At the transition-state theory on optB88-vdW//r2SCAN+rVV10 (no better than guessing on published processes) level, the initial uptake of tricarbonyl(2,3-dimethylbutadiene)ruthenium with no inhibitor on uncovered Co(0001) compared with a SiOCH surrogate, methylated amorphous SiO2 carrying 2.8 Si-bound CH3 and 1.4 OH per nm² (precursor pressure of 10 Pa) (remark: r2SCAN+rVV10 missed its lab check on sticking probabilities; first steps on ideal surfaces, not a film's selectivity; one patch of a glass that a learned potential made; the slab may have a lower form; this approach missed its lab check on selectivity; uptake on Co(0001) may be too high; uptake on SiOCH may be too low) shows a log10 of the relative uptake rate on Co(0001) versus SiOCH at 150 °C of 10.5.